An O atom (bonded to 1 Ga and 2 Zn; 3.62 Å from the defect) at interstitial H (charge +1; as a hydroxyl; nearest metals Ga at 2.5 Å, Zn at 2.5 Å, Zn at 2.5 Å, Zn at 2.6 Å and Zn at 2.9 Å) in a-In–Ga–Zn–O with cation ratio In:Ga:Zn = 1:1:4 was studied in HSE06 on r²SCAN geometries (remark: such values missed their lab check; a learned potential made the glass), where its ¹⁷O QCC (C_Q) equals 5.72 MHz.
The reaction O-H* + Ru(tmm)(CO)3 → O-Ru(CO)3(tmm·H)* (Ru(tmm)(CO)3 = tricarbonyl(trimethylenemethane)ruthenium) at a full inhibitor layer of trimethoxy(propyl)silane (bound by Si(nPr)(OMe)3 + H* → SiC5H13O2* + CH4O; 2.8 per nm²), less one molecule per cell, on amorphous SiO2 with 4.1 OH per nm² (1.45 nm² cell) was studied in HSE06-D3(BJ)//r²SCAN+rVV10 (remark: not checked against measurements; one patch of a glass that a learned potential made; the slab has a lower form), where its reaction energy with the products still adsorbed, referenced to the separated reactants equals -0.22 eV.
Within ωB97M-V//ωB97X-D3(BJ), the gas-phase dissociation ZnMe(OiPr) → ZnMe + OiPr (remark: not checked against measurements) is found to have a bond dissociation energy D_0 of 3.80 eV.
CO<sub>2</sub> on an isolated monolayer of MoS<sub>2</sub> (molecular adsorbate, areal density 0.72 nm⁻²) was studied in ωB97M-V//r²SCAN+rVV10 (remark: not checked against measurements), where its E<sub>ads</sub> (negative for stable adsorption) equals -0.20 eV.
Within DFT (PBEsol), beta-Si3N4 (P63/m) (6h N site) is found to have a N–Si interatomic distance (3 closest Si neighbours) of 1.74 Å and a spring constant along the N–Si axis for each of the 3 nearest Si atoms of 15.4 eV/Å².
gaseous WF3 (name: tungsten trifluoride) was studied in PBE0-D3(BJ)//ωB97X-D3(BJ) (remark: not checked against measurements; includes a large, rough spin-orbit shift; a ground state's spin is unsure), where its ionization energy (adiabatic) equals 8.52 eV.
Within transition-state theory on r²SCAN+rVV10, the reaction Si-C + H2 → Si-H + H-C of one molecule with one Si-C bond in non-crystalline SiC hydrogenated to 42 at.% H (cell formula Si<sub>40</sub>C<sub>44</sub>H<sub>60</sub>) (attack at Si in 4-fold C coordination, breaking a typical 1.88 Å bond to C, which has 2 H and 2 Si nearest neighbors and bond angles of 107°, 108° and 111° with that bond) (remark: not checked against measurements; the glass is a bond-switching model; other bonds change too; may be several orders of magnitude too high; no tunnelling or back reaction) is found to have a decadic logarithm of the rate coefficient in s⁻¹ for a molecule in the site neighbouring the bond at 25 °C of -38.1 and a log₁₀ k<sub>eff</sub> (effective rate per bond in s⁻¹, equilibrium with 1 bar gas, 25 °C) of -40.5.
Within rev-vdW-DF2//r²SCAN+rVV10, the reaction Ni* + BCl3(g) → [1 B in Ni's place, with 1 Cl adsorbed]* + NiCl2(g) at a top Ni atom (originally bonded to 5 O) on clean NiO(100) slab (simulation cell with a 1.38 nm² cross-section parallel to the surface) (remark: not checked against measurements) is found to have a reaction energy for the conversion step of -0.28 eV.
the gas-phase dissociative ionization e⁻ + MoF5(NHMe) → MoF4(NHMe) + F⁺ + 2 e⁻ was studied in B2GP-PLYP-D3(BJ)//ωB97X-D3(BJ) (remark: not checked against measurements), where its thermodynamic threshold (T = 0 K) equals 20.75 eV.
A free-standing 0.64 nm diameter [111] nanowire of CoAl (Pm-3m) (14 atoms per repeat, as Al7Co7) was studied in RPBE on rescaled PBEsol geometries (remark: this method missed its lab check on elements' work functions), where its electron work function equals 4.32 eV.
A pair made of the F interstitial and the H interstitial in monoclinic hafnia (net spin moment: 0 μB for charge 0, 1 μB for charge -1) was studied in DFT (r2SCAN) (remark: one charge is never the lowest (negative U); one charge would lose its carrier to a band; the host also self-traps holes; such values missed their lab check), where its PL band width W(0 K) for hole capture by the -1 state equals 0.51 eV.
gaseous GaMe2(OCH2CF3) (name: dimethyl(2,2,2-trifluoroethoxo)gallium) was studied in binary-encounter-Bethe (BEB) theory on Hartree-Fock orbitals with an ωB97M-V threshold (remark: not checked against measurements), where its σ<sub>ion</sub> (total, electron impact, 100 eV) equals 15.9 Å², its σ<sub>ion</sub> (total, electron impact, 200 eV) equals 13.8 Å², its σ<sub>ion</sub> (total, electron impact, 500 eV) equals 8.79 Å² and its σ<sub>ion</sub> (total, electron impact, 1000 eV) equals 5.55 Å².
Within HSE06 on r²SCAN geometries, an In atom (bonded to 5 O at 2.09 to 2.17 Å) in a-InGaZnO<sub>4</sub> (low density, 5.24 g/cc) (defect-free quenched configuration #2) (remark: such values missed their lab check, which had only other elements; a learned potential made the glass) is found to have a QCC C_Q for In-115 of 108 MHz.
Y<sub>3</sub>WB<sub>7</sub> (Cmcm) (relaxed using the r2SCAN functional, a the shortest axis and b the longest) was studied in LAK + Boltzmann transport with a constant mean free path (remark: not checked against measurements), where its three-axis average of the transverse orbital MR at a field-mean free path product of 100 T nm equals 7.2 %, its three-axis average of the transverse orbital MR at a field-mean free path product of 1000 T nm equals 190 %, its longitudinal orbital MR ratio [ρ(B) − ρ(0)]/ρ(0) at Bℓ = 100 T nm, three-axis mean equals 3.5 % and its longitudinal orbital MR ratio [ρ(B) − ρ(0)]/ρ(0) at Bℓ = 1000 T nm, three-axis mean equals 39 %.
Within detailed balance with unit sticking on r²SCAN+rVV10//rev-vdW-DF2, Al(CH<sub>3</sub>)<sub>2</sub>F on W(110) (remark: the same calculation in rev-vdW-DF2 missed its lab check on binding energies; a bond is so stretched that an adsorbate may be little more than its pieces; some starts fell apart, so it may be short-lived) is found to have a log10 k<sub>des</sub>(200 °C) in s⁻¹ of -6.5, a log10 k<sub>des</sub>(300 °C) in s⁻¹ of -2.1 and a log10 k<sub>des</sub>(400 °C) in s⁻¹ of 0.9.
Within DFT (r2SCAN), tantalum at the Σ3 (112)[1-10] symmetric tilt grain boundary in fcc copper (substituting for Cu in the grain-boundary plane, one solute per 0.63 nm² of GB area) (remark: this method missed its lab check) is found to have a segregation energy from substitutional solution in bulk copper (negative when the solute is bound) of -0.03 eV.
the fault with a displacement of approximately [0.28 -0.32 0.39] that started as the 1/2[1 -1 1] antiphase boundary on the (2 3 1) plane of CsCl-type IrAl was studied in DFT (r2SCAN) (remark: it slid to another displacement vector as it relaxed), where its interface excess volume per area equals 0.26 Å, its shortest aluminum-aluminum distance equals 2.68 Å, its minimum Al–Ir separation equals 2.51 Å and its shortest iridium-iridium distance equals 2.83 Å.
an isolated neutral Na–Zn atom pair (most stable electronic state found, E = 0 for the dissociated atoms) was studied in scalar-relativistic PBE0 (remark: not checked against measurements), where its interaction energy at a separation of 1 Å equals 53.98 eV, its interaction energy at a separation of 1.1 Å equals 34.34 eV, its interaction energy at a separation of 1.2 Å equals 22.65 eV, its interaction energy at a separation of 1.3 Å equals 15.53 eV, its interaction energy at a separation of 1.4 Å equals 11.02 eV and its interaction energy at a separation of 1.5 Å equals 8.044 eV.
CHCCHCHCC* → CCHCHCC* + CH* on Ru(10-11) was studied in harmonic transition-state theory on RPBE//rev-vdW-DF2, where its log10 of the forward rate constant in s⁻¹ at 200 °C equals 4.6, its log10 of the forward rate constant in s⁻¹ at 300 °C equals 6.2, its log10 of the forward rate constant in s⁻¹ at 400 °C equals 7.3 and its log10 of the backward rate constant in site⁻¹ s⁻¹ at 300 °C and unit coverages equals -0.3.
Within RPBE//r²SCAN+rVV10, the reaction Y(NMe2)* + F* + Ga(NMe2)3(g) → Y(NMe2)2* + GaF(NMe2)2(g) at a top Y atom (originally bonded to 8 F) on YF<sub>3</sub>(010) (simulation cell with a 1.66 nm² cross-section parallel to the surface) (remark: not checked against measurements; a state may be metastable) is found to have a reaction energy of the ligand uptake step of 1.35 eV.
Within scalar-relativistic r²SCAN, an isolated neutral Co–Tc atom pair (most stable electronic state found, E = 0 for the dissociated atoms) (remark: not checked against measurements; r2SCAN's free Co atom has a configuration that isn't the lowest in CCSD(T); r2SCAN's free Tc atom has a configuration that isn't the lowest in CCSD(T)) is found to have an interaction energy at a separation of 0.9 Å of 173.0 eV, an interaction energy at a separation of 1 Å of 102.2 eV, an interaction energy at a separation of 1.1 Å of 60.01 eV, an interaction energy at a separation of 1.2 Å of 34.56 eV, an interaction energy at a separation of 1.3 Å of 19.26 eV and an interaction energy at a separation of 1.4 Å of 10.36 eV.
S trapped at a vacancy of Ti in TiSi2 (Fddd) (S next to 4 Ti and 6 Si, one Si atom moved from its own site to a site of Ti) was studied in PBEsol on rescaled r²SCAN geometries (remark: not checked against measurements), where its vacancy trapping energy of interstitial sulfur neglecting zero-point energy (positive when trapping is favorable) equals 2.66 eV and its S–vacancy binding energy (relative to interstitial S, positive for attraction, with r2SCAN ZPE correction) equals 2.66 eV.
the equilibrium [MoF<sub>5</sub>(H<sub>2</sub>O)](aq) + F⁻(aq) ⇌ [MoF<sub>6</sub>]⁻(aq) + H<sub>2</sub>O was studied in PBE0-D3(BJ)/SMD//B3LYP-D4 with 12 explicit outer waters (remark: the same calculation in ωB97M-V/SMD missed its lab check; the method's mean absolute error on like measurements is 2.2 log units), where its base-10 logarithm of the binding constant K at 25 °C equals 0.4.
Within DFT (PBEsol), the Ga<sub>2</sub>Se<sub>3</sub> analogue of monolayer α-In<sub>2</sub>Se<sub>3</sub> (at -1% biaxial strain, in a form with sixfold metals and the middle anion moved along a lattice vector, on the polar form's lattice) (remark: not checked against measurements; the gap closes away from the polar form, so it's sensitive to the k-mesh) is found to have an energy relative to the polar phase of 104.34 meV per 5-atom cell.
Within rev-vdW-DF2, the band of the C-H stretch of CH3 bonded to N (the 2nd highest in wavenumber of 3 such; 2 modes per cell) at the reacting site after the step SiMe3(NMe2) → SiMe3* + NMe2* on adsorbate-free (0001) surface of the α polymorph of Al<sub>2</sub>O<sub>3</sub> (cell covering 1.4 square nanometres) (remark: not checked against measurements; the product may have lower forms) is found to have an IR intensity per cell from the dynamic dipole normal to the surface of 110 km/mol.
Within ωB97M-V/SMD//B3LYP-D4, the third transition state in the aqueous cleavage of the Ge-F bond of Ge(OH)3-F by H2O2 (keeping its O-O bond) (3 further explicit waters, etchant at 1 mol/L, associative path; at this point: Ge-F breaks and 2 H transfers) is found to have a Ge-F Wiberg bond order (bond to the leaving group) of 0.14, a partial charge on the central Ge from IAO population analysis of 1.76 e and an IAO charge on the leaving F of -0.59 e.
an isolated neutral Rb–Lu atom pair (sign convention: + for a positive Lu end, state: lowest found) was studied in scalar-relativistic r²SCAN, where its dipole at 2.4 Å internuclear separation equals -4.75 D, its dipole at 2.6 Å internuclear separation equals -5.12 D, its dipole at 2.8 Å internuclear separation equals -5.32 D, its dipole at 3 Å internuclear separation equals -5.50 D and its dipole at 3.25 Å internuclear separation equals -5.82 D.
Within CCSD(T)//PBE0-D3(BJ), the gas-phase reaction Ga(NEt2)3 → Ga(NHEt)(NEt2)2 + C2H4 (remark: not checked against measurements) is found to have a ΔH‡ (298 K), one step of 267.4 kJ mol⁻¹.
the reaction Rh(acac)(CO)2* → Rh(CO)2* + acac* on Rh(111) precovered with 10.2 O per nm² (1.57 nm² cell, acac: acetylacetonate) was studied in harmonic transition-state theory on RPBE//rev-vdW-DF2 (remark: a lower path may have been missed; any barrier to entering the layer is left out; may be too fast, as any rise to the separated fragments isn't counted), where its common logarithm of the reaction probability per surface collision from the gas phase at 300 °C, layer blocking not included equals -25.0.
Within LC-ωPBE-D3(BJ)/SMD//B3LYP-D4, the splitting of the silicon–hydrogen bond of Si(SiH<sub>3</sub>)<sub>3</sub>–H (a cluster mimicking silicon) by HF dissolved in water (direct reaction in 1 M etchant without forming an adduct, 3 extra explicit solvent waters) (remark: this method missed its lab check) is found to have a Gibbs free energy barrier at 25 °C (largest rise from the reactants or any preceding minimum) of 109.7 kJ mol⁻¹ and a decadic logarithm of the Eyring–Polanyi rate per bond in s⁻¹ at 25 °C with etchant at 1 mol dm⁻³ of -6.4.
the gas-phase oxidative addition of SiH<sub>2</sub>Cl<sub>2</sub> to Ir(acac)(CO) to give IrH(SiHCl<sub>2</sub>)(acac)(CO) (acac: acetylacetonate) was studied in ωB97X-D3(BJ), where its d(Si–H) of the broken bond in the product equals 2.25 Å, its MBO of the broken Si–H bond in the product equals 0.16, its distance between the newly bonded Ir and Si atoms in the product equals 2.25 Å, its Mayer bond order between the newly bonded Ir and Si atoms in the product equals 1.08, its distance between the newly bonded Ir and H atoms in the product equals 1.58 Å and its Mayer bond order between the newly bonded Ir and H atoms in the product equals 0.81.
Within HSE06 ΔSCF on r²SCAN geometries, the metal atom (of those within 4 Å) whose 1s level changes most at an O vacancy (charge +2) in a-In–Ga–Zn–O with cation ratio In:Ga:Zn = 1:1:2 (remark: not checked against measurements; a learned potential made the glass; most sites include a lasting rearrangement of the glass) is found to have a site-to-site variation (1σ) in the In 3d core-level shift across the 6 sites where the atom in question is In of 0.39 eV.